First-principles data

| crystal | space group | case | functional | remark | formation energy [eV] |
|---|---|---|---|---|---|
| TiMo3S7Se | Pm | neutral vacant S site (site 7 of 7), 24-atom cell, from the pure elements | r2SCAN | doubtful: it includes the strain energy of another functional's geometry | 3.19 |